Simulation summary

| Compound | Symmetry | Functional | Hole conductivity effective mass (directional harmonic mean) [m_0] | Shear modulus (VRH average) [GPa] | E$_{VRH}$ [GPa] | Frequency of the highest optical mode at Γ in the computed cell [cm-1] | Mixing energy relative to Ga$_2$SeS and Al$_2$SeS in the P2/m structure [meV/atom] | VRH Poisson's ratio |
|---|---|---|---|---|---|---|---|---|
| Ga$_3$AlSe$_2$S$_2$ | #6 | rVV10 | 0.247 | 18.10 | 46.01 | 398.9 | -11.93 | 0.271 |